Calculated properties

When the surface reaction SiHCl3* → SiCl3* + H* on silicon-terminated NiSi2(111) precovered with 1.7 PF3/nm² (supercell area of 1.15 nm²) is calculated with harmonic transition-state theory on r2SCAN+rVV10//rev-vdW-DF2 (remark: the same calculation in rev-vdW-DF2 missed its lab check on clean surfaces' barriers; may be too fast, as any rise to the separated fragments isn't counted), the 200 °C forward rate constant, log10(k/s⁻¹) is 7.8, the 300 °C forward rate constant, log10(k/s⁻¹) is 8.5, the 400 °C forward rate constant, log10(k/s⁻¹) is 9.1 and the log10 of the unblocked reaction probability per gas-surface encounter at 300 °C (no blocking by the layer) is -4.0. We ran HISS + one-dimensional multiphonon theory with HSE06 coupling on niobium incorporated on the cadmium sublattice (NbCd) in zincblende cadmium telluride (F-43m) (net spin moment: 1 μB for charge +2, 2 μB for charge +1) (remark: other routes probably dominate; depends on where the coupling is taken; such values missed their lab check badly, and real capture can be far faster) and found that its direct multiphonon hole capture cross-section at 300 K, charge state +1 is 1.1e-23 cm². When the band of the O-H stretch of hydrogen-bonded OH bonded to Si (mixed with the O-H stretch of weakly hydrogen-bonded OH bonded to Hf and Si; the higher in wavenumber of 2 such; one mode per cell) at the reacting site after the step O-HfCl3* + glycol → O-HfCl2(OCH2CH2OH)* + HCl (earlier: HfCl4 binds at O-H and loses Cl as HCl) on OH-terminated α-cristobalite SiO2(101) with 4.9 single Si-OH groups per nm² (1.6 nm² surface cell) is calculated with DFT (PBEsol) (remark: such values missed their lab check in r2SCAN+rVV10; another conformer than in r2SCAN+rVV10; the product may have lower forms), the wave number (harmonic) is 3423 1/cm. We ran HSE06 on r2SCAN geometries on an H atom (neighbours Zn at 1.66 Å (which has 4 O), Ga at 1.69 Å (3 O); nearest O at 2.60 and 2.60 Å) at interstitial H (charge -1; as H on metal; nearest metals Zn at 1.7 Å, Ga at 1.7 Å, Ga at 3.2 Å, Ga at 3.3 Å and Ga at 3.4 Å) in a-Ga-Zn-O (cation ratio Ga:Zn = 2:1) (remark: such values missed their lab check, which had only other elements; a learned potential made the glass; usually not the lowest form at this charge; includes a lasting rearrangement of the glass) and found that its NQCC C_Q for ²H is 0.068 MHz and its asymmetry parameter η of the electric field gradient tensor is 0.45. We ran r2SCAN+rVV10 on a single Si atom on free-standing nanoporous graphene (one hexagon of six C atoms removed, 6 pore-edge atoms substituted by O) (remark: r2SCAN+rVV10 missed the one such barrier measured; bonds of the sheet break open; assumes that the spin changes freely) and found that its sheet-crossing barrier E_b referenced to the landing site is 2.71 eV and its permeation barrier from the most stable adsorption site is 2.79 eV. When the etch step *GaF + HF(g) → *GaF-F + H (on 1 P) (HF splitting its H-F bond; once the site has reacted with 1 HF) on clean GaP(110) slab (1.25 nm² supercell) is calculated with ωB97M-V//r2SCAN+rVV10 (remark: not checked against measurements), the adsorption energy before reaction (negative if bound) is -1.00 eV. We ran binary-encounter-Bethe (BEB) theory on G0W0 levels//ωB97X-D3(BJ) on gaseous AlMe2(NMe3) (name: dimethyl(trimethylamine)aluminium) (remark: this method missed its lab check) and found that its peak value of the total electron ionisation cross-section Q_ion is 22.2 Å². When the transition state for O diffusion into Ru(10-11) (end states: most stable surface site and most stable subsurface site down to 2.15 Å, moving atom: the most weakly adsorbed of 3 O per cell (4.5 nm⁻²), others remain adsorbed) is calculated with rev-vdW-DF2, the maximum displacement of a substrate atom due to all O atoms in the supercell is 0.56 Å and the total host strain energy E_strain from all O atoms in the cell is 2.17 eV. We ran HSE06 ΔSCF on r2SCAN+rVV10 geometries on a Cl atom (in Cl2OW; bonded to W) of reacted WOCl4 (split into Cl2OW (on Al and O) and 2 × Cl (on Al)) on bare α-Al2O3(0001) (coverage 0.73 per nm²) (remark: not checked against measurements; other products may be lower; less sure, as electrons probably drifted into a level that the hole pulls down) and found that its Cl 2p3/2 binding energy shift relative to Cl bonded to W in gas-phase WOCl4 is -1.65 eV. When an O atom (bonded to 4 In; 2.77 Å from the defect) at an O vacancy with one H 2.7 Å away (charge -1; as H on metal; the missing O was bonded to 3 In; the metals nearest to the vacant site are Ga at 1.6 Å, In at 2.1 Å, In at 2.1 Å, In at 2.2 Å and In at 3.9 Å) in amorphous In-Ga-Zn oxide (In:Ga:Zn = 10:1:1) is calculated with HSE06 on r2SCAN geometries (remark: such values missed their lab check; a learned potential made the glass; it may ionize in a larger cell; metals trap two of the electrons, and in HSE06 such forms are almost never as stable as charge +1), the ¹⁷O QCC (C_Q) is 1.99 MHz. We ran HSE06 on r2SCAN geometries on an O atom (neighbours Ga at 1.88 Å (which has 4 O), Ga at 1.90 Å (4 O), Ga at 1.95 Å (2 O); 3.16 Å from the defect) at an O vacancy holding one H (charge -1; as H on metal; the missing O was bonded to 3 Ga; nearest metals Ga at 1.5 Å, Ga at 2.1 Å, Ga at 2.4 Å, Ga at 3.7 Å and Ga at 3.8 Å) in amorphous In-Ga-Zn oxide (In:Ga:Zn = 1:4:1) (remark: such values missed their lab check; a learned potential made the glass; metals trap two of the electrons, and in HSE06 such forms are almost never as stable as charge +1) and found that its ¹⁷O QCC (C_Q) is 6.02 MHz and its asymmetry parameter η of the electric field gradient tensor is 0.73. We ran r2SCAN+rVV10//rev-vdW-DF2 on the reaction Al(CH3)(Cp)* → Al(CH3)* + (Cp)* on Al/Ru-terminated RuAl(110) (remark: this method puts whole depositions too far uphill; an adsorbate's ring lies on the surface, and has nearly left its metal; the slab's lower magnetic state isn't used) and found that its reaction energy relative to isolated adsorbed species, without coadsorbate interactions is -0.53 eV.